{"formula": "M-phase (P21/c) HfO₂ (-101) film with 8 layers of metal ions and vacuum on both sides", "case": "at +3% biaxial strain, bare", "xc": "r2SCAN+rVV10", "remark": "not checked against measurements", "interlayer separation Δz between cation planes 1 and 2 (plane 1 at the surface, two-face average) [angstrom]": 1.652, "interlayer separation Δz between cation planes 2 and 3 (plane 1 at the surface, two-face average) [angstrom]": 1.801, "interlayer separation Δz between cation planes 3 and 4 (plane 1 at the surface, two-face average) [angstrom]": 1.933, "interlayer separation Δz between cation planes 4 and 5 (plane 1 at the surface, two-face average) [angstrom]": 1.816}
{"formula": "cubic-derived (Fm-3m) ZrO₂ (110) film with 8 layers of metal ions and vacuum on both sides", "case": "with 2 H2O taken up on each face per 36 Å² cell", "xc": "r2SCAN+rVV10", "remark": "not checked against measurements; the film left that phase as it relaxed, and what it became depends on the search", "interlayer separation Δz between cation planes 1 and 2 (plane 1 at the surface, two-face average) [angstrom]": 1.530, "interlayer separation Δz between cation planes 2 and 3 (plane 1 at the surface, two-face average) [angstrom]": 2.099, "interlayer separation Δz between cation planes 3 and 4 (plane 1 at the surface, two-face average) [angstrom]": 1.613, "interlayer separation Δz between cation planes 4 and 5 (plane 1 at the surface, two-face average) [angstrom]": 2.063}